{"formula": "low-density a-InGaZnO4 model with ρ = 5.24 g·cm⁻³", "case": "O atom (bonded to 2 Ga and 1 Zn; to 1 In, 2 Ga and 1 Zn without the defect; 3.11 Å from the defect) at an O vacancy holding one H (charge -1; as H on metal; the missing O was bonded to 2 In and 1 Zn; nearest metals In at 1.6 Å, In at 1.8 Å, Zn at 2.2 Å, Zn at 2.6 Å and In at 3.4 Å)", "xc": "r²SCAN", "remark": "such values missed their lab check; a learned potential made the glass; metals trap two of the electrons, and in HSE06 such forms are almost never as stable as charge +1", "¹⁷O quadrupolar coupling constant C_Q [MHz]": 4.29, "electric-field-gradient (EFG) asymmetry η": 0.69}